First-principles data

* (112̄0) Zn₂CdS₂Te surface (space group P3m1, No. 156), 4.1 Å film: DFT-HSE06 specific surface energy 0.22 J m-2
* LaZnRhGe2 (space group I-4m2), (100) surface, 4.2 Å film: DFT-PBEsol specific surface energy 1.28 J m-2
* Mn-Ni-Zn compound Mn₂Ni₄Zn₃ (space group C2/m, No. 12), (001) facet, 7.4 Å film: DFT-PBEsol specific surface energy 1.83 J m-2
* (112̄0) NiAs-type titanium monosulfide surface, 11.2 Å film: DFT-PBEsol specific surface energy 1.48 J m-2
* BaAgGaGe2 (space group I-4m2), (100) surface, 6.9 Å film: DFT (LDA) specific surface energy 0.88 J m-2
* Zr-Ir-Cu compound ZrIrCu (space group Cmcm, No. 63), (100) facet, 4.2 Å film: DFT (LDA) (remark: doubtful: it includes the strain energy of another functional's geometry) specific surface energy 2.54 J m-2
* lanthanum rhodium phosphide (LaRh₂P₂) (space group P4/nmm, No. 129), (100) facet, 6.2 Å film: DFT-r2SCAN specific surface energy 1.19 J m-2
* zirconium nickel germanide (ZrNiGe) (space group Pnma, No. 62), (010) facet, 3.9 Å film: DFT-HSE06 (remark: doubtful: it includes the strain energy of another functional's geometry) specific surface energy 2.00 J m-2
* scandium hafnium tantalum oxide (ScHfTaO₆) (space group P4₂nm, No. 102), (100) facet, 9.6 Å film: DFT (LDA) (remark: doubtful: it includes the strain energy of another functional's geometry) specific surface energy 1.52 J m-2
* Ru-Co-Ag compound RuCo₂Ag (space group P3m1, No. 156), (112̄0) facet, 5.3 Å film: DFT (LDA) (remark: doubtful: it includes the strain energy of another functional's geometry) specific surface energy 2.68 J m-2
* calcium tin telluride (Ca₂SnTe₃) (space group P3̄m1, No. 164), (101̄0) facet, 11.6 Å film: PET-OMat-S (machine-learned potential) specific surface energy 0.58 J m-2
* V-Ru compound V₅Ru₂ (space group C2/m, No. 12), (100) facet, 9.3 Å film: HISS (remark: doubtful: it includes the strain energy of another functional's geometry) specific surface energy 3.60 J m-2
* Mo2P3As (space group Cm), (010) surface, 7.9 Å film: DFT-HSE06 (remark: doubtful: it includes the strain energy of another functional's geometry) specific surface energy 2.53 J m-2
* cesium lithium magnesium sulfide (CsLiMgS₂) (space group I4̄m2, No. 119), (100) facet, 8.3 Å film: DFT-HSE06 specific surface energy 0.44 J m-2
* Ca-Ni compound CaNi₂ (space group P6₃/mmc, No. 194), (101̄0) facet, 13.0 Å film: DFT-HSE06 (remark: doubtful: it includes the strain energy of another functional's geometry) specific surface energy 1.01 J m-2
* In2GaP2As (space group P-3m1), (11-20) surface, 9.5 Å film: DFT-r2SCAN specific surface energy 0.41 J m-2
* V-Mo compound VMo (space group P4/nmm, No. 129), (100) facet, 12.2 Å film: r2SCAN+D3(BJ)+SOC (remark: doubtful: it includes the strain energy of another functional's geometry) specific surface energy 3.87 J m-2
* lanthanum platinum arsenide (La₂PtAs₂) (space group P6₃/mmc, No. 194), (101̄0) facet, 11.3 Å film: DFT-r2SCAN specific surface energy 1.30 J m-2
* Ir-Rh compound Ir₇Rh₂ (space group P3̄1m, No. 162), (112̄0) facet, 4.7 Å film: PET-MAD-S 1.6 (machine-learned potential) specific surface energy 2.91 J m-2
* Hf-Ni-Zn-Ga compound Hf₂Ni₄ZnGa (space group P3̄m1, No. 164), (112̄0) facet, 10.1 Å film: vdW-DF3-opt2 (remark: doubtful: it includes the strain energy of another functional's geometry) specific surface energy 2.14 J m-2
* ScZr2Zn5 (space group I4/mmm), (100) surface, 11.1 Å film: PET-MAD-S 1.6 (machine-learned potential) specific surface energy 1.56 J m-2
* Fe-Pt-Ni compound FePt₄Ni₄ (space group I4/mmm, No. 139), (100) facet, 7.8 Å film: DFT-r2SCAN specific surface energy 2.38 J m-2
* Sc2RuZn2 (space group I4/mmm), (110) surface, 4.5 Å film: DFT-HSE06 (remark: doubtful: it includes the strain energy of another functional's geometry) specific surface energy 1.42 J m-2
* (112̄0) rhombohedral KO₃I surface, 6.2 Å film: PBEsol+D3(BJ) (remark: doubtful: it includes the strain energy of another functional's geometry) specific surface energy 0.40 J m-2